Calculated properties

r2SCAN+rVV10 predicts that a 5-layer stack of WSe2 in AbA CaC AcA CaC AcA stacking (registry given bottom first, anions in caps) (remark: not checked against measurements) has an areal binding energy per interlayer interface of 22.37 meV Å⁻², a dipole potential step (upper vacuum relative to lower vacuum) of 47.8 mV and a vertical 2D polarization (up is positive) of 0.423 pC/m.